ωB97M-V//ωB97X-D3(BJ) run on the gas-phase dissociative ionization e⁻ + GeCl3(hfac) → GeCl2(hfac)⁺ + Cl + 2 e⁻, hfac: hexafluoroacetylacetonato (remark: not checked against measurements) finished: thermochemical threshold energy at 0 K = 10.39 eV
B2GP-PLYP-D3(BJ)//ωB97X-D3(BJ) run on gas-phase dissociative electron attachment e⁻ + VEt3(OH) → VEt3⁻ (rearranged) + OH (remark: not checked against measurements) finished: thermochemical threshold energy at 0 K = 3.75 eV